First-principles data

3C-SiC (F-43m), Mo on Si's site, charge +2, no free-carrier scattering, 1e20 defects/cm³, 300 K, relaxation-time approximation by r2SCAN + T-matrix and Boltzmann transport (remark: this method missed its lab check on dopants that give free carriers; the defect's scattering is probably a little low; may not be converged in the phonon mesh) → frequency below which phonons carry 50% of the heat 1.9 THz, MFP at the 50% point of the phonon thermal conductivity accumulation function 2500 nm